We ran HSE06+D3(BJ) on TeSe3O8 (Ama2) (-3% uniaxial deformation along [010], cell otherwise fixed) and found that its theoretical minimum direct band gap is 4.838 eV, its E(ε) − E(0) is 1.886 meV per atom and its tension-positive uniaxial stress is -1.456 GPa.

When TaW3Mo4 (Pmmm) (keeping the TaNb3Mo4 lattice) is calculated with HSE06 hybrid DFT, the density of states within about 0.2 eV of the Fermi energy is 0.419 states/eV per atom.